compound & space group & theory & electronic DOS in a window of about ±0.2 eV centered on the Fermi energy [states/eV per atom] & spin polarization near the Fermi level [%] & largest single-site spin moment (m_max) [μ_B] \\
\hline
ZrFe4Au & F-43m, #216 & SCAN+rVV10 & 0.458 & -24.38 & 2.541 \\